DFT results

At the GGA-PBEsol level, a Sb-for-Co substitution in CoSi2 [Fm-3m] (remark: not checked against measurements) shows a formation energy relative to that of Sb's most stable site (extreme Co-rich limit, where a native defect costs no energy) of 1.72 eV, a formation energy relative to that of Sb's most stable site (extreme Si-rich limit, where a native defect costs no energy) of 0.44 eV and a formation energy relative to that of Sb's most stable site (chemical potentials midway between their two extremes) of 1.08 eV.
According to RPBE//r2SCAN+rVV10, the removal of one surface atom as AlH3(g) on Al(100) surface carrying 6.3 adsorbed hydrogen atoms per nm², with no termination before adsorption (surface unit cell of 1.27 nm²) (remark: not checked against measurements; an upper bound) has a removal energy (at the easiest site found, with any ligands taken from the surface) of 1.15 eV.
According to harmonic transition-state theory on optB88-vdW//rev-vdW-DF2, conversion of surface-bound cyclo[C(CHCH)CHCHCHCH] to cyclo[C(CHC)CHCHCHCH] by O adatoms, with OH* as co-product, on Ru(0001) (remark: the same calculation in rev-vdW-DF2 missed its lab check on barriers) has a log10 of the forward rate constant in s⁻¹ (200 °C, per site at unit coverages) of -1.4, a log10 of the forward rate constant in s⁻¹ (300 °C, per site at unit coverages) of 1.2, a log10 of the forward rate constant in s⁻¹ (400 °C, per site at unit coverages) of 3.1 and a log10 of the backward rate constant in s⁻¹ (300 °C, per site at unit coverages) of 5.1.
According to r2SCAN on HSE06 geometries, a vacancy on the N sublattice next to an Al-for-Si substitution in sinoite (Si2N2O) (charge +1, spin 1/2, about C1 symmetry, nucleus: Si with 1 O at 1.59 Å and 2 N at 1.69 Å, 3.12 Å from the atom with the most spin) (remark: this charge is never the stable one; not fully relaxed; the isotropic part lacks core polarization) has an isotropic ²⁹Si hyperfine coupling a of -162 MHz and an axial ²⁹Si hyperfine coupling b (A∥ = a + 2b) of -19.6 MHz.
At the HSE06 hybrid DFT level, Ce-doped polar orthorhombic Hf0.25Zr0.75O2 (Pca2₁) with Ce on 6.25% of cation sites (fully relaxed, single Zr23Hf7Ce2O64 SQS) (remark: not checked against measurements) shows a mean optical permittivity of 4.69.
According to ωB97M-V/C-PCM//B3LYP-D4, the reaction of the HF2⁻ anion with Hf(OH)3–OHf(OH)3 (model compound for HfO2) that cleaves the Hf–O linkage in water (no further explicit waters, etchant at 1 mol/L, a path on which the metal first binds the new group) (remark: this method missed its lab check; the metal has fewer neighbors than in many solids, so may react far more easily than its film; the metal may hold too few waters; with so few waters the separated reactants lie too high, so the etchant seems too reactive; ωB97M-V's barriers on metals are below measured ones; forms with a further bridge, which can be much lower, were left out) has a Gibbs energy barrier at 25 °C (largest rise from the reactants or any minimum reached first) of 68.3 kJ/mol and a log10 of the Eyring rate per bond in s⁻¹ (25 °C, 1 mol/L of etchant) of 0.8.
According to HSE06 hybrid DFT, a vacancy on the O sublattice next to a Ti-for-Hf substitution in monoclinic HfO2 (charge -1, spin 1/2, on the O site with 3 Hf at a mean 2.08 Å, about C1 symmetry, nucleus: Hf with 6 O at 2.03 to 2.28 Å, 3.79 Å from the atom with the most spin) has a net spin on the atom (in its Voronoi cell) of -0.087 electrons, a net s spin on the atom (in its PAW sphere) of -0.002 electrons, a net p spin on the atom (in its PAW sphere) of -0.002 electrons and a net d spin on the atom (in its PAW sphere) of -0.046 electrons.
At the r2SCAN + transition-state theory with r2SCAN vibrations level, Al8Mo3 [C2/m] (0.2 at.% excess Mo, cell with β = 101°) (remark: this method missed its lab check on diffusion in compounds; a lower path may exist) shows a Arrhenius activation energy at 300 °C of the net-transport (not tracer) diffusivity of Al (along a) of 2.77 eV, a log10 of the net-transport (not tracer) diffusivity of Al in cm²/s at 100 °C (along a) of -39.0, a log10 of the net-transport (not tracer) diffusivity of Al in cm²/s at 300 °C (along a) of -25.9, a log10 of the net-transport (not tracer) diffusivity of Al in cm²/s at 400 °C (along a) of -22.3, a prefactor of the net-transport (not tracer) diffusivity of Al (along a) of 0.03 cm²/s and an activation volume of the net-transport (not tracer) diffusivity of Al (along a) of 0.70 atomic volumes.